Simulation summary

| Formula | System | Method | Remark | O 1s binding energy shift in the initial-state approximation, relative to the O mean in the pristine film [eV] | Initial-state ΔBE(O 1s) vs. the same atom without the defect [eV] |
|---|---|---|---|---|---|
| melt-quenched amorphous InGaZnO4 (quench rate 270 K/ps) | O atom (bonded to 1 In, 2 Ga and 1 Zn; 3.98 Å from the defect) at interstitial H (charge -1; as a hydroxyl; nearest metals Ga at 2.3 Å, Ga at 2.8 Å, In at 3.3 Å, In at 3.3 Å and In at 3.6 Å) | r2SCAN | not checked against measurements; a learned potential made the glass; metals trap two of the electrons, and in HSE06 such forms are almost never as stable as charge +1; without the cell's charged background, about 0.2 eV higher per unit of positive charge; with the core hole its sign may differ | 0.68 | 0.10 |